Calculations on H at an interstitial site in amorphous In-Ga-Sn oxide (In:Ga:Sn = 1:1:1 at. ratio) with HISS (remark: a learned potential made the glass; not checked against measurements) yield a site-to-site standard deviation of the charge transition level ε(+1/-1) with the -1 state restricted to the hydride of 0.20 eV.
With HISS, we obtain for H at an interstitial site in amorphous In-Sn-Zn oxide (In:Sn:Zn = 4:1:1 at. ratio) (remark: a learned potential made the glass; not checked against measurements) a site-to-site standard deviation of the charge transition level ε(+1/-1) with the -1 state restricted to the hydride of 0.22 eV.
With HSE, we obtain for interstitial H in amorphous Al-Sn-Zn oxide (Al:Sn:Zn = 1:2:4) (remark: a learned potential made the glass; not checked against measurements; the RPA puts such levels lower in energy) a site-to-site standard deviation of the charge transition level ε(+1/-1) with the -1 state restricted to the hydride of 0.25 eV.
Calculations on H at an interstitial site in amorphous In-Sn-Zn oxide (In:Sn:Zn = 3:1:2 at. ratio) with r²SCAN (remark: a learned potential made the glass; not checked against measurements; the RPA puts such levels lower in energy) yield a site-to-site standard deviation of the charge transition level ε(+1/-1) with the -1 state restricted to the hydride of 0.17 eV.
With HISS, we obtain for Cl on O's site in amorphous In-Zn oxide (In:Zn = 2:1) (remark: a learned potential made the glass; not checked against measurements; some sites trap no further electrons; some of its traps are shallow in r2SCAN, and may ionise in a larger cell) a spread (1σ) of the +1/-1 defect transition level over sites of 0.43 eV.
Calculations on O at an interstitial site in amorphous In-Ga-Zn oxide (In:Ga:Zn = 2:3:1 at. ratio) with HISS (remark: a learned potential made the glass; not checked against measurements, and a related check on crystals missed) yield a spread (1σ) of the 0/-2 defect transition level over sites of 0.24 eV and a σ[ε(0/-2) − E_V] over sites of 0.23 eV.
With r²SCAN, we obtain for an H-occupied O vacancy in amorphous In-Ta oxide with In:Ta = 5:1 (remark: a learned potential made the glass; not checked against measurements; the RPA puts such levels lower in energy; single trapped electrons weren't searched, and may be lower in hybrids; at some sites another trap is over 1 eV lower) a spread (1σ) of the +1/-1 defect transition level over sites of 0.18 eV and a spread (1σ) of the +1/-1 defect transition level over sites, once any downhill hop has occurred in each charge state of 0.29 eV.
Calculations on interstitial O in amorphous In-Ga oxide (In:Ga = 1:1) with HSE06 (relaxed in HSE06) (remark: a learned potential made the glass; not checked against measurements, and a related check on crystals missed) yield a spread (1σ) of the 0/-2 defect transition level over sites of 0.21 eV, a σ[ε(0/-2) − E_V] over sites of 0.22 eV and a σ[ε(0/-1) − E_V] over sites of 0.32 eV.
Calculations on hydrogen interstitial (H_i) in amorphous Ga-Sn oxide with Ga:Sn = 1:1 with HSE06 (relaxed in HSE06) (remark: a learned potential made the glass; not checked against measurements; the RPA puts such levels lower in energy) yield a site-to-site standard deviation of the charge transition level ε(+1/-1) with the -1 state restricted to the hydride of 0.23 eV.
Calculations on interstitial H in amorphous In-La oxide (In:La = 5:1) with DD-PBE0 (remark: a learned potential made the glass; not checked against measurements; some of its traps are shallow in r2SCAN, and may ionise in a larger cell) yield a spread (1σ) of the +1/-1 defect transition level over sites of 0.31 eV and a spread (1σ) of the +1/-1 defect transition level over sites, once any downhill hop has occurred in each charge state of 0.31 eV.
With DD-PBE0, we obtain for O at an interstitial site in amorphous In-Ga-Zn oxide (In:Ga:Zn = 3:1:1 at. ratio) (remark: a learned potential made the glass; not checked against measurements, and a related check on crystals missed) a spread (1σ) of the 0/-2 defect transition level over sites of 0.21 eV and a σ[ε(0/-2) − E_V] over sites of 0.19 eV.